DFT results

1. Gd-doped polar orthorhombic Hf0.5Zr0.5O2 (Pca2₁) with Gd on 6.25% of cation sites and charge-compensating vacancies on 1.56% of O sites, (111)-oriented film at -1% epitaxial strain, biaxial, one Hf15Zr15Gd2O63 special quasirandom structure, uniform switching through the Pbcm phase, oxygen ions passing through the cation planes: r2SCAN meta-GGA (remark: not checked against measurements) switching barrier 148.7 meV per formula unit, energy of the reversed state relative to the start, with the dopants left in place 7.2 meV per formula unit, spontaneous polarization (half the charge switched along c) 66.5 μC/cm²
2. wz-Al0.75Sc0.25N with a cation-site Ga concentration of 8.33%, (0001) film, biaxial strain ε = -1%, one Al32Sc12Ga4N48 quasirandom cell, lowest-lying unconstrained +P to −P path found, 48 f.u.: r2SCAN meta-GGA (remark: not checked against measurements) switching barrier 83.0 meV per formula unit
3. wz-GaN with a cation-site Gd concentration of 33.3%, zero stress, one Ga32Gd16N48 SQS supercell, coherent switching path through the planar layered-hexagonal structure: r²SCAN+rVV10 (remark: not checked against measurements) switching barrier 277.5 meV per formula unit, energy of the reversed state relative to the start, with the dopants left in place 0.9 meV per formula unit
4. polar Pca2₁ phase of Hf0.5Zr0.5O2 with 6.25 cat.% Y and 6.25 cat.% Ta, zero stress, single Hf14Zr14Y2Ta2O64 SQS cell, homogeneous polarization switching with polar and spacer layers interchanged: HSE06 on r²SCAN+rVV10 geometries (remark: not checked against measurements; may be too low, as this method's own top may lie elsewhere; another path to the same state is lower) switching barrier 38.3 meV per formula unit
5. wz-GaN with a cation-site Lu concentration of 16.7%, biaxially strained (+1%) (0001) film, single Ga40Lu8N48 SQS, coherent polarization reversal through the layered hexagonal phase: r2SCAN meta-GGA (remark: not checked against measurements) switching barrier 405.1 meV per formula unit, energy of the reversed state relative to the start, with the dopants left in place 1.0 meV per formula unit, spontaneous polarization (half the charge switched along c) 118.4 μC/cm²
6. Sr-doped polar orthorhombic HfO2 (Pca2₁) with Sr on 3.12% of cation sites and charge-compensating vacancies on 1.56% of O sites, (001) film, biaxial strain ε = +1%, one Hf31SrO63 quasirandom cell, lowest-lying unconstrained +P to −P path found, 32 f.u.: HSE06 on r²SCAN+rVV10 geometries (remark: not checked against measurements) switching barrier 19.9 meV per formula unit
7. polar Pca2₁ phase of ZrO2 with 6.25 cat.% In and 6.25 cat.% Nb, zero stress, one Zr28In2Nb2O64 SQS supercell, coherent switching, oxygen moving across the cation planes, Pbcm pathway: HSE06 on r²SCAN+rVV10 geometries (remark: not checked against measurements) switching barrier 155.1 meV per formula unit
8. Ti-substituted Pca2₁ HfO2, 6.25% of cation sites, (111)-oriented film at +1% epitaxial strain, biaxial, one Hf30Ti2O64 special quasirandom structure, uniform switching through the Pbcm phase, oxygen ions passing through the cation planes: r²SCAN+rVV10 (remark: not checked against measurements) switching barrier 164.6 meV per formula unit, energy of the reversed state relative to the start, with the dopants left in place 1.9 meV per formula unit, spontaneous polarization (half the charge switched along c) 71.0 μC/cm², spontaneous polarization (normal to the film) 41.0 μC/cm²
9. polar orthorhombic (Pca21) ZrO2, (001) film at -3% biaxial strain, uniform polarization reversal with the polar and spacer layers swapping roles: r²SCAN+rVV10 (remark: not checked against measurements) switching barrier 49.2 meV per formula unit, spontaneous polarization (half the charge switched along c) 64.3 μC/cm²
10. wurtzite AlN with Sc on 29.2% of the cation sites, stress-free, one quasi-random Al34Sc14N48 cell, lowest unconstrained path found for polarization reversal in 48 formula units: DFT (PBEsol) (remark: not checked against measurements) switching barrier 65.4 meV per formula unit
11. wurtzite AlN, (0001) film at 0% biaxial strain, lowest unconstrained path found for polarization reversal in 48 formula units: DFT (PBEsol) (remark: not checked against measurements) switching barrier 93.6 meV per formula unit
12. wurtzite Al0.75Sc0.25N with In on 4.17% of the cation sites, stress-free, one quasi-random Al34Sc12In2N48 cell, lowest unconstrained path found for polarization reversal in 48 formula units: DFT-LDA (remark: not checked against measurements) switching barrier 75.1 meV per formula unit
13. polar orthorhombic (space group No. 29, Pca2_1) Hf0.5Zr0.5O2 containing W on 12.5% of cation sites and compensating cation-site vacancies on 6.25% of cation sites, zero stress, one Zr14Hf12W4O64 SQS supercell, coherent switching, oxygen moving across the cation planes, Pbcm pathway: DFT (PBEsol) (remark: not checked against measurements; the polar phase is strongly distorted) switching barrier 180.7 meV per formula unit, energy of the reversed state relative to the start, with the dopants left in place 0.4 meV per formula unit, spontaneous polarization (half the charge switched along c) 83.1 μC/cm²
14. wz-Al0.67Sc0.33N with a cation-site Y concentration of 4.17%, no applied stress, one quasirandom Al30Sc16Y2N48 supercell, lowest-energy route found for polarity inversion of 48 f.u., path unconstrained: DFT (PBEsol) (remark: not checked against measurements) switching barrier 57.0 meV per formula unit
15. polar orthorhombic (Pca21) ZrO2 with Ti on 18.8% of the cation sites, stress-free, one quasi-random Zr26Ti6O64 cell, uniform polarization reversal with the polar and spacer layers swapping roles: r2SCAN meta-GGA (remark: not checked against measurements; another path to the same state is lower) switching barrier 20.1 meV per formula unit
16. polar orthorhombic (Pca21) Hf0.5Zr0.5O2 with Gd on 6.25% of the cation sites and compensating vacancies on 1.56% of the O sites, stress-free, one quasi-random Hf15Zr15Gd2O63 cell, uniform polarization reversal with the polar and spacer layers swapping roles: r²SCAN+rVV10 (remark: not checked against measurements) switching barrier 48.8 meV per formula unit, energy of the reversed state relative to the start, with the dopants left in place 18.8 meV per formula unit, spontaneous polarization (half the charge switched along c) 48.4 μC/cm²
17. polar orthorhombic Hf0.25Zr0.75O2 (S.G. 29, Pca21), 1.56% O site vacancies, uncompensated, zero stress, one Zr24Hf8O63 SQS supercell, coherent switching, oxygen moving across the cation planes, Pbcm pathway: DFT-LDA (remark: not checked against measurements) switching barrier 125.7 meV per formula unit, energy of the reversed state relative to the start, with the dopants left in place 0.5 meV per formula unit, spontaneous polarization (half the charge switched along c) 65.3 μC/cm²
18. polar Pca2₁ phase of Hf0.5Zr0.5O2 with 3.12 cat.% Gd and 3.12 cat.% Ta, no applied stress, one quasirandom Hf15Zr15GdTaO64 supercell, lowest-energy route found for polarity inversion of 32 f.u., path unconstrained: DFT-LDA (remark: not checked against measurements) switching barrier 43.0 meV per formula unit
19. Zr-substituted polar orthorhombic HfO2 (75% of cation sites) with plane-by-plane dopant filling of adjacent cation planes normal to the Pca2_1 c axis, stress-free Zr24Hf8O64 supercell, lowest-barrier unconstrained polarization reversal pathway found in 32 f.u.: DFT-LDA (remark: not checked against measurements; its saddle is one of uniform reversal) switching barrier 46.1 meV per formula unit
20. polar Pca2₁ phase of ZrO2 with 12.5 cat.% Lu and 12.5 cat.% Nb, zero stress, single Zr24Lu4Nb4O64 SQS cell, homogeneous polarization switching with polar and spacer layers interchanged: r²SCAN+rVV10 (remark: not checked against measurements; another path to the same state is lower) switching barrier 84.9 meV per formula unit
21. Ce-substituted Pca2₁ HfO2, 37.5% of cation sites, zero stress, one Hf20Ce12O64 SQS supercell, coherent switching, oxygen moving across the cation planes, Pbcm pathway: r²SCAN+rVV10 (remark: not checked against measurements; the polar phase is strongly distorted) switching barrier 148.3 meV per formula unit, energy of the reversed state relative to the start, with the dopants left in place -1.6 meV per formula unit, spontaneous polarization (half the charge switched along c) 84.6 μC/cm²
22. Mg-doped polar orthorhombic ZrO2 (Pca2₁) with Mg on 3.12% of cation sites and charge-compensating vacancies on 1.56% of O sites, (111) film, biaxial strain ε = -2%, one Zr31MgO63 quasirandom cell, lowest-lying unconstrained +P to −P path found, 32 f.u.: DFT-LDA (remark: not checked against measurements; its saddle is one of uniform reversal) switching barrier 14.4 meV per formula unit
23. C-substituted Pca2₁ Hf0.5Zr0.5O2, 3.12% of cation sites, zero stress, single Zr16Hf15CO64 SQS cell, homogeneous polarization switching with polar and spacer layers interchanged: r2SCAN meta-GGA (remark: not checked against measurements) switching barrier 75.8 meV per formula unit, energy of the reversed state relative to the start, with the dopants left in place 52.6 meV per formula unit, spontaneous polarization (half the charge switched along c) 45.1 μC/cm²
24. wz-AlN with Ge and compensating vacancies on 18.8% and 6.25% of the cation lattice sites, respectively, zero stress, one Al36Ge9N48 SQS supercell, coherent switching path through the planar layered-hexagonal structure: HSE06 on r²SCAN+rVV10 geometries (remark: not checked against measurements) switching barrier 223.4 meV per formula unit
25. polar orthorhombic (Pca21) HfO2 with Ce on 6.25% of the cation sites, with the dopants filling adjacent cation planes in turn, normal to the polar phase's b axis, stress-free, Hf30Ce2O64 cell, uniform polarization reversal through the tetragonal structure: HSE06 on r²SCAN+rVV10 geometries (remark: not checked against measurements) switching barrier 68.6 meV per formula unit
26. wz-ZnO with a cation-site Sr concentration of 8.33%, no applied stress, one quasirandom Zn44Sr4O48 supercell, lowest-energy route found for polarity inversion of 48 f.u., path unconstrained: HSE06 on r²SCAN+rVV10 geometries (remark: not checked against measurements) switching barrier 44.6 meV per formula unit
27. wz-GaN with a cation-site Sc concentration of 50%, (0001) film, biaxial strain ε = 0%, one Ga24Sc24N48 quasirandom cell, lowest-lying unconstrained +P to −P path found, 48 f.u.: DFT-LDA (remark: not checked against measurements) switching barrier 59.2 meV per formula unit
28. Ga-doped polar orthorhombic Hf0.5Zr0.5O2 (Pca2₁) with Ga on 6.25% of cation sites and charge-compensating vacancies on 1.56% of O sites, (001) epitaxial film, biaxial strain of 0%, alloy modelled by one Hf15Zr15Ga2O63 SQS, spatially uniform switching via a tetragonal structure: r²SCAN+rVV10 (remark: not checked against measurements) switching barrier 45.4 meV per formula unit, energy of the reversed state relative to the start, with the dopants left in place 35.8 meV per formula unit, spontaneous polarization (half the charge switched along c) 45.0 μC/cm²
29. wz-ZnO with a cation-site Be concentration of 16.7%, no applied stress, one quasirandom Zn40Be8O48 supercell, lowest-energy route found for polarity inversion of 48 f.u., path unconstrained: r2SCAN meta-GGA (remark: not checked against measurements) switching barrier 52.1 meV per formula unit
30. charge-compensated La/Ti co-doped polar orthorhombic ZrO2 (Pca2_1) with La on 6.25% and Ti on 3.12% of cation sites and vacancies on 1.56% of O sites, no applied stress, one quasirandom Zr29La2TiO63 supercell, lowest-energy route found for polarity inversion of 32 f.u., path unconstrained: r2SCAN meta-GGA (remark: not checked against measurements) switching barrier 12.8 meV per formula unit
31. polar Pca2₁ phase of ZrO2 with 6.25 cat.% Y and 6.25 cat.% Ta, (001) epitaxial film, biaxial strain of +2%, alloy modelled by one Zr28Y2Ta2O64 SQS, spatially uniform switching via a tetragonal structure: HSE06 on r²SCAN+rVV10 geometries (remark: not checked against measurements; the saddle didn't fully converge; the path passes a structure below both polar states; the band's highest image may be no saddle; the tetragonal structure is no minimum here, so the path may pass by others) switching barrier 26.7 meV per formula unit
32. polar Pca2₁ phase of Hf0.5Zr0.5O2 with 6.25 cat.% Gd and 6.25 cat.% Ta, zero stress, one Hf14Zr14Gd2Ta2O64 SQS supercell, coherent switching, oxygen moving across the cation planes, Pbcm pathway: r2SCAN meta-GGA (remark: not checked against measurements) switching barrier 152.8 meV per formula unit, energy of the reversed state relative to the start, with the dopants left in place 0.5 meV per formula unit, spontaneous polarization (half the charge switched along c) 68.6 μC/cm²